Benchmark for SeOBr2 (P21)

### Density
| source | value | notes |
|---|---|---|
| r2SCAN+D4 | 3.71 g/cm³ | calculated |
| expt. | 3.5 g/cm³ | monoclinic |